Simulation summary

[harmonic transition-state theory on r2SCAN+rVV10//rev-vdW-DF2] the reaction SiH2I2* → SiHI2* + H* on Si-terminated TaSi2(10-12) precovered with 3.9 N(CH3)2 per nm², 1.53 nm² cell (remark: the same calculation in rev-vdW-DF2 missed its lab check on clean surfaces' barriers; the layer rearranges into a higher form than its reference, and a lower one may exist; the barrier may be far too high, as the top wasn't joined to the reactant; any barrier to entering the layer is left out; no saddle, as the path falls straight to the products): log10 of the probability of reaction per impinging gas molecule at 300 °C, provided the layer does not block it = -5.5
[harmonic transition-state theory on optB88-vdW//rev-vdW-DF2] loss of one H atom from adsorbed HCOOH to the Rh(211) surface, leaving COOH* and H*, at a CH₂CHCH₂ precoverage of 2.8 per nm², 1.07 nm² cell (remark: the same calculation in rev-vdW-DF2 missed its lab check on clean surfaces' barriers; the layer rearranges into a higher form than its reference, and a lower one may exist; any barrier to entering the layer is left out): log10 of the probability of reaction per impinging gas molecule at 300 °C, provided the layer does not block it = -0.9
[harmonic transition-state theory on rev-vdW-DF2] loss of one F atom from adsorbed IrF₆ to the Ir(211) surface, leaving IrF₅* and F*, at a NH precoverage of 7.3 per nm², 1.09 nm² cell (remark: this method missed its lab check on clean surfaces' barriers; the layer rearranges into a higher form than its reference, and a lower one may exist; may be too fast, as any rise to the separated fragments isn't counted): log10 of the probability of reaction per impinging gas molecule at 300 °C, provided the layer does not block it = 0.0
[harmonic transition-state theory on r2SCAN+rVV10//rev-vdW-DF2] reaction Mo(PhEt)2* → Mo(cyclo[C(CHCH3)CHCHCHCHCH])(PhEt)* + H* on Mo(321) precovered with 7.8 O per nm², 1.67 nm² cell, PhEt: ethylbenzene (remark: the same calculation in rev-vdW-DF2 missed its lab check on clean surfaces' barriers; may be too fast, as any rise to the separated fragments isn't counted): log10 of the probability of reaction per impinging gas molecule at 300 °C, provided the layer does not block it = 0.0
[harmonic transition-state theory on rev-vdW-DF2] reaction Ru(chd)(CO)3* → Ru(CO)3* + chd* on Ru(10-15) precovered with 5.9 O per nm², 1.69 nm² cell, chd: 1,3-cyclohexadiene (remark: this method missed its lab check on clean surfaces' barriers; the barrier may be far too high, as the path may not begin at the reactant's lowest pose; the layer rearranges into a higher form than its reference, and a lower one may exist; the search may have missed a lower arrangement of the layer; DFT didn't follow the whole path; may be too fast, as any rise to the separated fragments isn't counted): log10 of the probability of reaction per impinging gas molecule at 300 °C, provided the layer does not block it = 0.0
[harmonic transition-state theory on RPBE//rev-vdW-DF2] reaction Mo((CH3)3CN)2(N(CH3)2)2* → Mo((CH3)3CN)(N(CH3)2)2* + (CH3)3CN* on Si-terminated tetragonal MoSi2(112) precovered with 4.8 H per nm², 1.65 nm² cell (remark: may be too fast, as any rise to the separated fragments isn't counted): log10 of the probability of reaction per impinging gas molecule at 300 °C, provided the layer does not block it = -32.7
[harmonic transition-state theory on r2SCAN+rVV10//rev-vdW-DF2] reaction C₂H₂* → CHC* + H* on Ru/Si-terminated CsCl-type RuSi(110) with 9.3 SiCl per nm² preadsorbed, 0.97 nm² cell (remark: the same calculation in rev-vdW-DF2 missed its lab check on clean surfaces' barriers; the layer has a lower arrangement that the search missed; the surface itself rearranges; the layer rearranges into a lower form than its reference): log10 of the probability of reaction per impinging gas molecule at 300 °C, provided the layer does not block it = -6.1